Q: What does r2SCAN+rVV10 give for RbPbAu3Si2Te6 (P312, no. 149)?
A: The bulk elastic modulus is 22 GPa.

Task: estimate the r2SCAN+rVV10 result for KTl3Mn2Sn2Te8 (P222, no. 16).
Answer: bulk elastic modulus 26 GPa